Calculated properties

When BiF6Tl3 (space group R3) is calculated with r2SCAN+rVV10, the lowest exciton binding energy including phonon screening is 0.4094 eV, the radius of the lowest excitonic state with phonon screening is 2.9 angstrom, the relative weakening of the lowest-lying exciton's binding by ionic polarisation is 45 % and the ħω_ph at 90% of cumulative ionic screening is 49 meV.
We ran r2SCAN+rVV10 on 12R-lead diiodide and found that its lowest exciton binding energy including phonon screening is 0.0586 eV, its radius of the lowest excitonic state with phonon screening is 12.1 angstrom, its ħω_ph at 90% of cumulative ionic screening is 15 meV, its relative weakening of the lowest-lying exciton's binding by ionic polarisation is 49 % and its ratio of direct exciton binding energy to highest polar phonon energy is 3.85.
We ran r2SCAN on LiInS2 (space group Pmc21) and found that its lowest exciton binding energy including phonon screening is 0.0707 eV, its radius of the lowest excitonic state with phonon screening is 13.9 angstrom, its ħω_ph at 90% of cumulative ionic screening is 51 meV, its relative weakening of the lowest-lying exciton's binding by ionic polarisation is 45 % and its ratio of direct exciton binding energy to highest polar phonon energy is 1.38.
When KNaTe (space group Pnma) is calculated with r2SCAN+rVV10, the lowest exciton binding energy including phonon screening is 0.0877 eV, the radius of the lowest excitonic state with phonon screening is 12.7 angstrom, the ħω_ph at 90% of cumulative ionic screening is 23 meV, the relative weakening of the lowest-lying exciton's binding by ionic polarisation is 42 % and the ratio of direct exciton binding energy to highest polar phonon energy is 3.74.
When thallous iodide (TlI) (space group Cmcm) is calculated with r2SCAN+rVV10, the lowest exciton binding energy including phonon screening is 0.0195 eV, the radius of the lowest excitonic state with phonon screening is 23.0 angstrom, the ħω_ph at 90% of cumulative ionic screening is 12 meV, the relative weakening of the lowest-lying exciton's binding by ionic polarisation is 65 % and the ratio of direct exciton binding energy to highest polar phonon energy is 1.66.
When K2SnSe3 (space group P21/c) is calculated with r2SCAN+rVV10, the lowest exciton binding energy including phonon screening is 0.1306 eV, the radius of the lowest excitonic state with phonon screening is 8.7 angstrom, the ħω_ph at 90% of cumulative ionic screening is 33 meV, the relative weakening of the lowest-lying exciton's binding by ionic polarisation is 37 % and the ratio of direct exciton binding energy to highest polar phonon energy is 3.98.
When Hg3Sb2Se6 (space group I-43m) is calculated with r2SCAN+rVV10, the lowest exciton binding energy including phonon screening is 0.0463 eV, the radius of the lowest excitonic state with phonon screening is 13.6 angstrom, the ħω_ph at 90% of cumulative ionic screening is 26 meV, the relative weakening of the lowest-lying exciton's binding by ionic polarisation is 40 % and the ratio of direct exciton binding energy to highest polar phonon energy is 1.75.